Simulation summary

DFT-r2SCAN run on triclinic SrAu6Al3 (space group P1) finished: electrons per atom (filled shells, Au 5d) = 9.7, band centre from the Fermi level (filled shells, Au 5d) = -4.99 eV, electrons per atom (filled shells, Al 3p) = 2.4, band centre from the Fermi level (filled shells, Al 3p) = -3.70 eV
r2SCAN+rVV10 run on C15H6CuN7S (space group Pmn21) finished: electrons per atom (filled shells, Cu 3d) = 9.6, band centre from the valence band top (filled shells, Cu 3d) = -1.19 eV, electrons per atom (filled shells, C 2p) = 2.4, band centre from the valence band top (filled shells, C 2p) = -6.34 eV, electrons per atom (filled shells, N 2p) = 3.4, band centre from the valence band top (filled shells, N 2p) = -5.01 eV
DFT-r2SCAN run on orthorhombic Sr2CaWN4 (space group Pmn21) finished: electrons per atom (filled shells, W 5d) = 3.5, band centre from the valence band top (filled shells, W 5d) = -3.15 eV, electrons per atom (filled shells, N 2p) = 4.5, band centre from the valence band top (filled shells, N 2p) = -1.79 eV
r2SCAN+rVV10 run on triclinic C13H8N3O7Re (space group P-1) finished: electrons per atom (filled shells, N 2p) = 3.5, band centre from the valence band top (filled shells, N 2p) = -5.61 eV, electrons per atom (filled shells, H 1s) = 0.6, band centre from the valence band top (filled shells, H 1s) = -7.13 eV
r2SCAN+rVV10 run on monoclinic C10H22O2 (space group P21/c) finished: electrons per atom (filled shells, C 2p) = 3.1, band centre from the valence band top (filled shells, C 2p) = -3.83 eV, electrons per atom (filled shells, H 1s) = 0.7, band centre from the valence band top (filled shells, H 1s) = -4.24 eV, electrons per atom (filled shells, O 2p) = 4.8, band centre from the valence band top (filled shells, O 2p) = -3.19 eV
r2SCAN+rVV10 run on rhombohedral C21H15BiO6 (space group R3) finished: electrons per atom (filled shells, Bi 6p) = 1.3, band centre from the valence band top (filled shells, Bi 6p) = -3.63 eV, electrons per atom (filled shells, O 2p) = 4.7, band centre from the valence band top (filled shells, O 2p) = -3.29 eV
r2SCAN+rVV10 run on monoclinic Rb2Ca3Br8 (space group C2/m) finished: electrons per atom (filled shells, Rb 4p) = 6.0, band centre from the valence band top (filled shells, Rb 4p) = -8.83 eV, electrons per atom (filled shells, Br 4p) = 5.8, band centre from the valence band top (filled shells, Br 4p) = -0.95 eV
r2SCAN+U+rVV10 run on triclinic CoTcO4Br (space group P-1) finished: electrons per atom (filled shells, Br 4p) = 5.5, band centre from the valence band top (filled shells, Br 4p) = -1.66 eV
DFT-r2SCAN run on Na5TlSn3 (space group P21/c) finished: electrons per atom (filled shells, Sn 5p) = 3.1, band centre from the valence band top (filled shells, Sn 5p) = -1.66 eV
r2SCAN+U run on monoclinic K5PuO6 (space group C2/m) finished: electrons per atom (filled shells, K 3p) = 6.0, band centre from the valence band top (filled shells, K 3p) = -12.09 eV, electrons per atom (filled shells, Pu 6d) = 1.7, band centre from the valence band top (filled shells, Pu 6d) = -2.43 eV, electrons per atom (filled shells, Pu 5f) = 4.7, band centre from the valence band top (filled shells, Pu 5f) = -1.40 eV
r2SCAN+rVV10 run on monoclinic C18H17N3O (space group P21) finished: electrons per atom (filled shells, N 2p) = 3.5, band centre from the valence band top (filled shells, N 2p) = -5.18 eV
DFT-r2SCAN run on cubic Co3Sn7 (space group Im-3m) finished: electrons per atom (filled shells, Co 3d) = 8.1, band centre from the Fermi level (filled shells, Co 3d) = -1.84 eV, electrons per atom (filled shells, Sn 5s) = 1.5, band centre from the Fermi level (filled shells, Sn 5s) = -7.55 eV, electrons per atom (filled shells, Sn 5p) = 2.6, band centre from the Fermi level (filled shells, Sn 5p) = -3.98 eV
DFT-r2SCAN run on tetragonal Ti3Mn2Ga (space group P4/mmm) finished: electrons per atom (filled shells, Ga 4p) = 2.6, band centre from the Fermi level (filled shells, Ga 4p) = -2.92 eV
r2SCAN+rVV10 run on cubic Cs4PbGe3Br12 (space group Im-3m) finished: electrons per atom (filled shells, Cs 5p) = 6.0, band centre from the valence band top (filled shells, Cs 5p) = -8.73 eV, electrons per atom (filled shells, Pb 6s) = 1.9, band centre from the valence band top (filled shells, Pb 6s) = -7.94 eV, electrons per atom (filled shells, Pb 6p) = 1.5, electrons per atom (filled shells, Ge 4s) = 1.9
DFT-r2SCAN run on AgIn(SeO4)2 (space group R-3) finished: electrons per atom (filled shells, Ag 4d) = 10, band centre from the valence band top (filled shells, Ag 4d) = -0.67 eV, electrons per atom (filled shells, In 5s) = 0.5, band centre from the valence band top (filled shells, In 5s) = -6.39 eV, electrons per atom (filled shells, In 5p) = 0.7, band centre from the valence band top (filled shells, In 5p) = -5.05 eV
DFT-r2SCAN run on triclinic Zn2Ga4Al5 (space group P-1) finished: electrons per atom (filled shells, Zn 3d) = 9.9, band centre from the Fermi level (filled shells, Zn 3d) = -7.90 eV, electrons per atom (filled shells, Ga 4s) = 1.2, band centre from the Fermi level (filled shells, Ga 4s) = -5.73 eV, electrons per atom (filled shells, Ga 4p) = 2.1, band centre from the Fermi level (filled shells, Ga 4p) = -4.28 eV